Computed values

Compound, Symmetry, System, Theory, Result
U2Al3C4, P63/mmc, -, r2SCAN meta-GGA, "mean ε2 over 800–2500 nm (interband only, no Drude term) 14"
As2C2Ta3Ti, P3m1, -, r2SCAN meta-GGA, Im ε_inter at ħω = 3 eV 15; Im ε_inter at ħω = 5 eV 11
Cl8Cu2RbRh, P-3, -, r2SCAN+rVV10, net magnetization 0.2 μ_B/atom
YAg2F6, Immm, -, r2SCAN meta-GGA, mean Bader basin volume V_Bader of Ag 16.5 Å³; mean Bader basin volume V_Bader of Y 11.9 Å³; mean Bader basin volume V_Bader of F 13.2 Å³
Bi2Ti2O7, C2/m, -, r2SCAN meta-GGA, number of 6s electrons per bismuth atom in filled states 1.7; Bi 6s-band center vs. VBM (occupied states) -8.10 eV; number of 6p electrons per bismuth atom in filled states 1.3; Bi 6p-band center vs. VBM (occupied states) -3.94 eV; number of 3d electrons per titanium atom in filled states 2.0; Ti 3d-band center vs. VBM (occupied states) -3.18 eV
CaMnO8S2, C2/m, -, r2SCAN+U, elastic modulus c11 74.2 GPa; elastic modulus c12 32.3 GPa; elastic modulus c13 29.6 GPa; elastic modulus c22 152 GPa; elastic modulus c23 61.2 GPa; elastic modulus c33 93.4 GPa
Ac2BrIr, R-3m, -, r2SCAN+rVV10, mean Bader basin volume V_Bader of Ac 28.5 Å³; mean Bader basin volume V_Bader of Ir 35.5 Å³; mean Bader basin volume V_Bader of Br 38.9 Å³
B2S6SnSr, R-3, -, r2SCAN meta-GGA, dNN(B–S) 1.81 Å; dNN(Sn–S) 2.58 Å; dNN(Sr–S) 2.99 Å
LaMg9Zn2, I4_1/amd, -, r2SCAN meta-GGA, ρλ along the worst axis 29.2 ×10⁻¹⁶ Ω m²
CdI4S8Sb6, P-1, -, r2SCAN+rVV10, mean Bader basin volume V_Bader of Cd 17.2 Å³; mean Bader basin volume V_Bader of Sb 22.6 Å³; mean Bader basin volume V_Bader of S 27.5 Å³; mean Bader basin volume V_Bader of I 43.4 Å³
NbS3, P2_1/m, -, r2SCAN+rVV10, bulk modulus B 57 GPa
KSe3Sn, P-1, 119Sn Mössbauer resonance, r2SCAN+rVV10, δ(Sn) relative to CaSnO3 or SnO2 1.49 mm/s; Sn Mössbauer ΔEQ -0.51 mm/s; main component Vzz of the EFG tensor at Sn 5.73 ×10²¹ V/m²; electric field gradient asymmetry η at the tin nucleus 0.66
BiInS2, R3m, -, r2SCAN+rVV10, in-plane electron effective mass m*ab 0.40 m₀; effective electron mass in the c direction 0.33 m₀
CoGe2LaMg, I-4m2, -, r2SCAN meta-GGA, dNN(Co–Ge) 2.57 Å; nearest-neighbour spacing d(Ge–Ge) 2.57 Å; dNN(Mg–Ge) 2.57 Å; dNN(La–Ge) 3.27 Å
Au4Zn2Zr3, C2/m, -, r2SCAN meta-GGA, bulk modulus B 138 GPa
Rb2AuCl, Cmcm, -, r2SCAN+rVV10, nearest-neighbour spacing d(Au–Au) 2.92 Å; dNN(Rb–Cl) 3.18 Å
CuCo2F6, P42/mnm, -, r2SCAN+U, maximum sphere-projected spin moment 2.61 Bohr magnetons; mean spin splitting ⟨ΔEs⟩ of the filled bands (topmost 1 eV) 0.044 eV; mean spin splitting ⟨ΔEs⟩ of the empty bands (lowest 1 eV) 0.077 eV; energy difference E_non-AM − EAM between the most stable non-altermagnetic and altermagnetic orders 4.4 meV per magnetic atom
Hf2IrN2, I4/mmm, -, r2SCAN meta-GGA, "hyperbolic bandwidth 0.76 eV; mean ε2 over 800–2500 nm (interband only, no Drude term) 2.6"
Bi2CrO6, Aea2, -, r2SCAN shifted to the HSE06 gap, refractive index n (λ → ∞) 2.53; electronic dielectric constant 6.40; 589 nm refractive index 2.76; long-wavelength Δn 0.111; birefringence at a wavelength of 589 nm 0.217; photon energy hν at the 1 per micron onset of direct absorption 2.72 eV
stillwellite-type BCaO5P, -, -, r2SCAN shifted to the HSE06 gap, refractive index n (λ → ∞) 1.65; electronic dielectric constant 2.73; 589 nm refractive index 1.66; long-wavelength Δn 0.012; birefringence at a wavelength of 589 nm 0.012; Abbe's number 85
AuRbTe3Y, Cmcm, -, r2SCAN+rVV10, computed VBM–CBM gap 0.0 eV
Ca2La3Si3O13, P63/m, -, r2SCAN meta-GGA, formation energy from the elements -3.4 eV atom⁻¹
Br15CoHf6, Im-3m, -, r2SCAN+rVV10 shifted to the HSE06 gap, direct-transition absorption coefficient α(589 nm) 5.6 per μm; limiting efficiency of a 0.5-micrometre-thick solar cell based on the direct absorption spectrum 22.7 %
NdSnZn, P6_3/mmc, -, r2SCAN meta-GGA, bulk modulus B 68 GPa